First-principles data

Task: estimate the r2SCAN result for SrRhGa6 (P4/mmm) (remark: +0.60 eV on another face).
Answer: difference in adsorption energy (O minus CO) at the r2SCAN level 0.377 eV